Compound; Space group; Case; Method; r²SCAN adsorption energy E_ads of molecularly adsorbed H2 [eV]
Ca2Hf3O8; C2/m; (31-1) surface; DFT-r2SCAN; -0.17